Calculated properties

The reaction [C2H5S]* + MoO2Cl2 → Cl* + [C2H5S]MoO2Cl at a full inhibitor layer of ethanethiol (bound by EtSH + OH* → C2H5S* + H2O; 4.5 per nm²) on amorphous Al<sub>2</sub>O<sub>3</sub> with 7.2 OH/nm² (surface cell area 1.11 nm²) was studied in r2SCAN+rVV10 (remark: one patch of a glass that a learned potential made; the slab has a lower form), where its reacting Mo-S distance at the transition state equals 2.38 Å, its reacting Cl-Al distance at the transition state equals 2.34 Å, its reacting Mo-Cl distance at the transition state equals 2.65 Å and its reacting S-Al distance at the transition state equals 2.80 Å.
Cl in an interstitial position (Cl<sub>i</sub>) in Mo<sub>3</sub>Al (Pm-3n) (HCl and H<sub>2</sub> partial pressures of 1 bar each, compound formation neglected) was studied in RPBE on rescaled r2SCAN geometries (remark: not checked against measurements), where its log10 of the solubility in Cl atoms per host atom (100 °C) equals -104.8, its log10 of the solubility in Cl atoms per host atom (400 °C) equals -60.4 and its log10 of the solubility in Cl atoms per host atom (800 °C) equals -39.8.
A Se-for-N substitution (SeN) in alpha-Si<sub>3</sub>N<sub>4</sub> (6c Wyckoff site, 3 Si neighbors, mean distance 1.73 Å) was studied in r2SCAN with HSE06 band edges (remark: this method missed its lab check on levels), where its zero phonon line (hole capture at charge -1) equals 4.06 eV, its relaxation energy (hole capture at charge -1) equals 1.48 eV, its mean phonon energy (hole capture at charge -1) equals 83 meV, its lower bound on the Huang Rhys factor (hole capture at charge -1) equals 17.8, its classical barrier to nonradiative capture (hole capture at charge -1) equals 1.12 eV and its emission width at 300 K (hole capture at charge -1) equals 0.86 eV.
Within RPBE//rev-vdW-DF2, SiH<sub>3</sub>Cl* on mixed Ru/Si-terminated RuSi(110) (CsCl structure) (remark: the same calculation in rev-vdW-DF2 missed its lab check; some starts fell apart, so it may be short-lived) is found to have an adsorption energy (negative if bound) of -0.93 eV and a formation energy (against SiH4(g), HCl(g) and H2(g)) of -1.61 eV.
Within one-shot HSE06 on r2SCAN+rVV10 orbitals and geometries, a slab model of the orthorhombic Pca21 ZrO<sub>2</sub> (011) surface (free-standing, 8 cation layers) (polar direction [001], 1×2 periodicity, OH⁻/H⁺ adsorbed on the positive/negative surface, 3 of each ion per 76 Å² cell) (remark: this method missed its lab check; it may have no barrier to the lower form; sensitive to the arrangement of H; only metastable; the k-mesh can miss a band edge) is found to have an ionisation energy (from the bulk band edge, polarization's positive face) of 7.34 eV and an ionisation energy (from the bulk band edge, polarization's negative face) of 7.37 eV.
Within PBE0-D3(BJ), the gas-phase reaction As(vinyl)3 → AsH(vinyl)2 + C2H2 (remark: not checked against measurements) is found to have an activation enthalpy at 298 K (one step) of 331.9 kJ/mol and an activation entropy at 298 K and 1 bar (one step) of -9 J/(mol K).
O bound to the Ti vacancy in TiB<sub>2</sub> (P6/mmm) (O neighboring 2 B, incl. Ti vacancy formation, μ_O from H<sub>2</sub>O with H<sub>2</sub> as product, μ_Ti from pure Ti) was studied in RPBE on rescaled r2SCAN geometries (remark: not checked against measurements), where its solution energy (without zero-point energy) equals 8.06 eV and its solution energy (with zero-point energy from r2SCAN) equals 7.87 eV.
Within r2SCAN on r2SCAN+rVV10 geometries, one Ne atom in TiO<sub>2</sub> glass (lowest-energy site in one cell, centered 2.27 Å from the nearest atom of the pristine glass, shortest contact Ne–O 2.43 Å) (remark: not checked against measurements; a learned potential made the glass) is found to have a solution energy (from the free gas, negative if bound) of 0.36 eV.
Interstitial P in Ru (P63/mmc) was studied in RPBE + defect scattering theory, where its residual resistivity in the dilute limit (averaged over directions) equals 7.31 μΩ cm per at.%.
A Ga atom (bonded to 6 O at 1.87 to 2.28 Å; 3.1 Å from the defect's centre; at the interface) at an O vacancy (charge 0; 2.8 Å into the amorphous In3GaZn2O8 from the interface) in a stack of bilayer of a-Al<sub>2</sub>O<sub>3</sub> on top of a-In<sub>3</sub>GaZn<sub>2</sub>O<sub>8</sub> was studied in PBEsol ΔSCF on HSE06 geometries (remark: atoms' shifts narrowly missed their lab check; one small model of the interface; includes a wider rearrangement of the stack; not converged with the cell's size), where its core-level Ga 2p binding-energy shift (relative to the mean line inside the amorphous In3GaZn2O8 without the defect) equals 0.64 eV and its initial-state part of the Ga 2p shift (relative to the mean line inside the amorphous In3GaZn2O8 without the defect) equals 0.51 eV.
Within HISS + transition-state theory with a kT/h prefactor, an O vacancy near the interface of amorphous Al2O3 on amorphous InGa3Zn2O8 (1.9 Å into the amorphous Al2O3 from interface 2, total charge +2, reaction: H in the O vacancy + H on a nearby anion → the vacancy + H2) (remark: one path at one site in one model; not checked against measurements) is found to have a log10 of the zero-point-corrected forward rate per second (at 125 °C) of -1.1, a log10 of the zero-point-corrected forward rate per second (at 400 °C) of 4.9, a log10 of the zero-point-corrected reverse rate per second (at 125 °C) of 4.6 and a log10 of the zero-point-corrected reverse rate per second (at 400 °C) of 8.3.
gaseous Ti(C5H5)2(OMe)Cl (from the crystal with space group Pbca, 8 formula units per primitive cell) was studied in rev-vdW-DF2, where its dipole moment equals 3.24 D, its mean Ti-Cl bond length equals 2.358 Å, its mean Ti-O bond length equals 1.856 Å and its mean Ti-C bond length equals 2.420 Å.
Within transition-state theory on ωB97M-V//r2SCAN+rVV10, the reaction Hthd → thd* + H* (by O-H scission, opening one of the surface's Si-O bonds; Hthd = 2,2,6,6-tetramethyl-3,5-heptanedione (enol)) on amorphous SiO<sub>2</sub> with 4.1 OH/nm² (1.45 nm² periodic slab, gas held at 10 Pa) (remark: r2SCAN+rVV10 missed its lab check on sticking probabilities; one patch of a glass that a learned potential made; the slab has a lower form; with estimated vibrations) is found to have a log10 of the rate constant of the reaction from the adsorbed state in s⁻¹ (250 °C) of -0.8.
CH3C(N)(O)N/Cu(111) was studied in rev-vdW-DF2, where its net Bader charge on the adsorbate equals -1.87 e, its work function change on adsorption (one adsorbate per 0.9 nm²) equals 0.01 eV and its highest harmonic wavenumber of the adsorbate equals 3045 cm-1.
ZrO<sub>2</sub>:Sc (Pca2₁, 18.8% cation-site substitution, 4.69% of O sites vacant for charge balance) (zero stress, one Zr<sub>26</sub>Sc<sub>6</sub>O<sub>61</sub> special quasirandom structure (SQS)) was studied in PBEsol (remark: not checked against measurements; a more distorted form of the stress-free polar phase is lower), where its theoretical band gap (counting any defect levels) equals 3.44 eV.
the aqueous reaction H2O2 + SiH(OH)(SiH3)2 → H2O + Si(OH)2(SiH3)2 (undissociated molecules at 1 mol/L in pure water, no explicit solvent) was studied in PBE0-D3(BJ)/SMD//B3LYP-D4 (remark: checked against only a few measurements), where its Gibbs energy of reaction at 25 °C equals -423.0 kJ/mol.
the gas-phase reaction SiH3(SiMe3) → SiH2 + SiHMe3 was studied in ωB97M(2)//ωB97M-V (remark: the same calculation in ωB97M-V missed its lab check; the saddle lies below the separated products), where its activation enthalpy at 298 K (one step) equals 161.2 kJ/mol.
Within r2SCAN+rVV10, the ligand transfer O* + SO2Cl2 → O-SO2Cl* + Cl*, which hands Cl to a top Mo atom (originally bonded to 6 O) on clean (010)-oriented α-MoO<sub>3</sub> slab (1.29 nm² supercell) (remark: the slab may be too thin) is found to have a Bader charge of the reacting Mo atom at the transition state of 2.77 e, a Bader charge of the reacting O atom at the transition state of -0.83 e, a Bader charge of the reacting S atom at the transition state of 2.98 e and a Bader charge of the reacting Cl atom at the transition state of -0.39 e.
Within CCSD(T)//PBE0-D3(BJ), the gas-phase reaction Si(NEt2)(OMe)3 → SiH(OMe)3 + EtN=CHMe (remark: not checked against measurements) is found to have a reaction enthalpy at 298 K of 145.7 kJ/mol.
Within r2SCAN+rVV10, one Mo atom on a free-standing octahedral (1T) PtS<sub>2</sub> monolayer missing one S atom from the upper face and a nearest S atom from the lower face (remark: not checked against measurements; the empty opening is metastable; a trap on the path costs more to leave; assumes that the spin changes freely; leaving the opening costs more) is found to have a barrier to pass through the sheet from where it lands of 1.09 eV.
diffusion of the Co self-interstitial along the Σ5 (310)[001] symmetric tilt grain boundary in fluorite CoSi2 was studied in PBEsol (remark: not checked against measurements), where its migration barrier (along [001]) equals 2.24 eV, its migration barrier (along [1-30]) equals 2.24 eV, its migration barrier in the easiest direction minus the bulk's equals -0.35 eV and its migration barrier in the easiest direction minus the bulk's, plus the segregation energy equals -0.48 eV.
Within RPBE on rescaled r2SCAN geometries, an extra H atom in amorphous W2N (mean over cells, without zero-point energy) (remark: not checked against measurements; the glass itself settled at a site, which makes this unsure; a learned potential made the glass) is found to have a solution energy at the most stable site (per atom, from H2 gas) of -0.16 eV.
An ordered monolayer of the carboxylic acid C12H24O2 (R-COOH → RCOO* + H*, R = undecyl, H* on a surface anion) on pristine m-HfO<sub>2</sub>(-111) (4.58 × 10¹⁴ molecules/cm², 2 per cell) was studied in rev-vdW-DF2, where its number of gauche bonds in the tails equals 0 per cell, its mean number of bonds to the surface equals 1.5 per molecule and its mean bond length from the molecule's O to the surface's Hf equals 2.18 Å.
Within LAK on r2SCAN geometries, InAs (F-43m) with O on 3.12% of the As sites (5.6×10²⁰ cm⁻³) (periodic array of neutral dopants, at the undoped r2SCAN+rVV10 lattice, no spin-orbit coupling) (remark: not checked against measurements; its carriers are neither clearly free nor bound; the conduction band edge is ill-defined) is found to have a shift on doping of the lowest level into which the conduction band edge splits of -0.602 eV, a spectral weight of the lowest level into which the conduction band edge splits of 62 %, a shift on doping of the second-lowest level into which the conduction band edge splits of 0.618 eV and a spectral weight of the second-lowest level into which the conduction band edge splits of 31 %.
[Zn(SO<sub>4</sub>)(H<sub>2</sub>O)<sub>5</sub>] in water (octahedral, singlet, ligand bound by 1 sulfuryl O; ligand, in any protonation state: sulfate) was studied in ωB97M-V/SMD//B3LYP-D4 with no outer waters, where its intrinsic atomic orbital charge on Zn equals 1.57 e, its intrinsic atomic orbital charge on the SO4 ligand equals -1.72 e, its mean intrinsic atomic orbital charge per water ligand equals 0.03 e and its intrinsic atomic orbital charge on the most positive H equals 0.434 e.
the reaction PH* → H* + P* on Al-terminated RuAl(100) was studied in optB88-vdW//rev-vdW-DF2 (remark: not checked against measurements), where its reaction energy (each species adsorbed separately) equals -0.78 eV.
gaseous GeH2Cl2 (name: dichlorogermane) was studied in binary-encounter-Bethe (BEB) theory on Hartree-Fock orbitals with an ωB97M-V threshold (remark: not checked against measurements), where its total electron-impact ionization cross section at 12 eV equals 0.0595 Å², its total electron-impact ionization cross section at 15 eV equals 1.04 Å², its total electron-impact ionization cross section at 20 eV equals 3.63 Å², its total electron-impact ionization cross section at 30 eV equals 7.02 Å², its total electron-impact ionization cross section at 50 eV equals 9.58 Å² and its total electron-impact ionization cross section at 70 eV equals 9.95 Å².
Within HSE06, interstitial H near the interface of SiO2 on Si(001) under 1.5% biaxial compression (Δz = 8.3 Å into Si from interface 1, 2 Si bonded in the +1 state, 1 Si in the -1 state) (remark: one site in one model; this method missed its lab check) is found to have an effective correlation energy U (charge 0) of -0.25 eV.
Within r2SCAN+rVV10//rev-vdW-DF2, CH<sub>3</sub>C(C)C* dissociation into CH<sub>3</sub>CC* and C* on Rh(111) (remark: the same calculation in rev-vdW-DF2 missed its lab check; the slab's lower magnetic state isn't used) is found to have an activation barrier from the adsorbed reactant of 1.06 eV.
the intermediate in the aqueous cleavage of the Si-O bond of SiH3-OSiH3 (a cluster model of hydrogen silsesquioxane) by HF2⁻ (3 further explicit waters, etchant at 1 mol/L, associative path; at this point: adduct) was studied in B3LYP-D4/C-PCM, where its Si-O distance (bond to the leaving group) equals 1.819 Å, its Si-F distance (new bond) equals 1.837 Å and its angle between the new bond and the bond to the leaving group equals 177 degrees.
An O atom (bonded to 3 Ga; 3.82 Å from the defect) at an O vacancy (charge +2; the missing O was bonded to 3 Ga; nearest metals Ga at 2.2 Å, Ga at 2.4 Å, Ga at 2.7 Å, Ga at 3.4 Å and Ga at 3.5 Å) in Ga<sub>2</sub>O<sub>3</sub> in the amorphous phase was studied in r2SCAN (remark: such values missed their lab check; a learned potential made the glass), where its quadrupole coupling C_Q of ¹⁷O equals 5.31 MHz and its field-gradient asymmetry η equals 0.77.
An O atom (bonded to 1 In, 2 Ga and 1 Zn at 1.85 to 2.17 Å) in amorphous InGaZnO4 (cooled at 270 K/ps) (defect-free, quenched sample 3) was studied in r2SCAN (remark: such values missed their lab check; a learned potential made the glass), where its quadrupole coupling C_Q of ¹⁷O equals 1.96 MHz and its field-gradient asymmetry η equals 0.74.